MgIrRuMnC (#47) was studied in DFT-LDA (remark: not the ground state), where its D(E) averaged from about 0.2 eV below to about 0.2 eV above EF equals 0.673 states/eV per atom, its spin polarisation of the electronic states near the Fermi level equals -31.08 % and its largest local magnetic moment (spin contribution) equals 1.874 μB.
TiAu3 (#59) was studied in vdW-DF-cx, where its D(E) averaged from about 0.2 eV below to about 0.2 eV above EF equals 0.662 states/eV per atom.
Within AM05, NbMo (#221) is found to have a D(E) averaged from about 0.2 eV below to about 0.2 eV above EF of 0.560 states/eV per atom and a ⟨vF⟩ of 8.705 10⁵ m/s.
Hf3SiO (Cmcm) (+4.5% shear strain between [100] and [010]) was studied in GGA-PBEsol, where its D(E) averaged from about 0.2 eV below to about 0.2 eV above EF equals 0.312 states/eV per atom, its energy relative to the unstrained structure equals 12.84 meV atom⁻¹ and its shear stress component equals 5.914 GPa.